Computed values

r²SCAN + Boltzmann transport gives cubic OsSi (space group Pm-3m, no. 221) (remark: this method missed its lab check) an EMFP at 295 K (ρλ product / phonon-limited resistivity) of 35.7 nm and an electronic mean free path at 295 K, weighted by contribution to the current of 41.0 nm.

HSE06 gives a sodium interstitial defect in zinc blende CdS (space group F-43m, no. 216) (using elemental reference phases for the atomic chemical potentials) (remark: a lower state may be missing; not checked against measurements) a formation energy with the Fermi level at midgap of -0.95 eV, a q minimizing the formation energy E_f(q) at EF = Eg/2 above the VBM of 1 e and a charge-state +1 formation energy (EF at the VB maximum) of -2.01 eV.

r²SCAN+rVV10//rev-vdW-DF2 predicts that the reaction Cu(CF3C(O)CC(CF3)O)(vtms)* → Cu(vtms)* + CF3C(O)CC(CF3)O* on Cu(111) (vtms: vinyltrimethylsilane, SiC5H12) (remark: this method puts whole depositions too far uphill) has a surface reaction energy ΔE, each adsorbate in its own cell of 0.24 eV.

scalar-relativistic r²SCAN predicts that the nitrogen–platinum neutral-atom pair in isolation (unrestricted formalism, lowest electronic state obtained) has a S² expectation value at an internuclear distance of 1.1 Å of 0.75, a S² expectation value at an internuclear distance of 1.2 Å of 0.75, a S² expectation value at an internuclear distance of 1.3 Å of 0.76, a S² expectation value at an internuclear distance of 1.4 Å of 0.76 and a S² expectation value at an internuclear distance of 1.5 Å of 0.76.

rev-vdW-DF2//r²SCAN+rVV10 predicts that (dimethylamino)trimethylsilane adsorbed on Cu2O(100) with 5.6 bridging OH per 100 Å² (model for the native oxide on copper) (1.43 nm² surface unit cell) (remark: not checked against measurements) has a molecular E_ads, negative for exothermic adsorption of -0.84 eV.

r²SCAN+rVV10//rev-vdW-DF2 gives CHCCHCO* on Si-terminated CoSi2(111) (remark: the same calculation in rev-vdW-DF2 missed its lab check) an Ead (negative = bound) of -3.57 eV and a formation energy E_f with respect to gaseous CH4, H2O and H2 of 5.92 eV.

PBEsol gives the (121) twin boundary in monoclinic HfO2 (remark: not checked against measurements) a grain boundary energy of 1.397 J/m².

transition-state theory on ωB97M-V//r²SCAN+rVV10 gives Mo(CO)6 adsorbed on a full inhibitor layer of (dimethylamino)trimethylsilane (bound by SiMe3(NMe2) + H* → SiC3H9* + C2H7N; 2.7 per nm²), less one molecule per cell, on OH-terminated amorphous Al2O3 (7.2 OH nm⁻²) (supercell area 1.11 nm², p_gas = 10 Pa) (remark: not checked against measurements; one patch of a glass that a learned potential made; the slab has a lower form; with estimated vibrations) a log10 of the equilibrium fractional coverage of the molecular (non-dissociated) precursor state at 250 °C, ignoring its reactions of -6.1.

r2SCAN predicts that an O atom (bonded to 1 In, 1 Ga and 2 Zn; 2.95 Å from the defect) at an O vacancy holding one H (charge +1; as H on metal; the missing O was bonded to 1 In, 1 Ga and 2 Zn; nearest metals Zn at 1.8 Å, In at 2.2 Å, Zn at 2.3 Å, Zn at 3.0 Å and Ga at 3.1 Å) in a-InGaZnO4 model prepared by cooling at 3 K/ps (remark: such values missed their lab check; a learned potential made the glass) has a nuclear quadrupole coupling constant C_Q of ¹⁷O of -1.91 MHz and an asymmetry ηQ of the quadrupole coupling tensor of 0.78.

PBEsol ΔSCF on r²SCAN+rVV10 geometries predicts that a Co atom (bonded to 7 C, and to Si and Ti of the surface) of intact adsorbed CoCp(CO)2 on bare C54-TiSi2(001) (coverage 0.64 per nm²) (remark: not checked against measurements; the thin slab distorts; the surface is metastable, as it has a lower form; at best metastable, as a reacted form is lower; a bond of the surface opens; less sure for a transition metal in a compound) has a core-level Co 2p3/2 binding-energy shift (relative to Co bonded to 7 C in gaseous CoCp(CO)2, after adding the adsorbate-free surface's work function) of -3.20 eV.

PBEsol predicts that iron-doped tetragonal HfO2 (space group P42/nmc) with Fe on 6.25% of its cation sites and compensating vacancies on 1.56% of its O sites (zero pressure, one Hf30Fe2O63 SQS) (remark: the same calculation in r2SCAN+rVV10 missed its lab check; the tetragonal cell is distorted, and is tetragonal only on average) has a mean static k value at fixed strain of 32.3, a lowest principal static dielectric constant at constant strain of 20.8, an intermediate principal low-frequency dielectric constant at constant strain, ionic plus electronic of 31.2 and a largest eigenvalue of the static dielectric tensor at fixed strain of 44.9.

r²SCAN+rVV10 predicts that the band of the antisymmetric Ge-H stretch of GeH3 bonded to Ge (2 modes per cell) at the reacting site after the step GeH4(g) → GeH3* + H* (at two bonded surface atoms (bare Ge and bare Ge)) on otherwise hydrogen-covered germanium (110) face (1.4 nm² supercell) (remark: the product may have lower forms) has an average bond length for the stretching mode of 1.529 Å and a Cartesian spring constant between the bonded atoms along the internuclear axis of 15.8 eV/Å².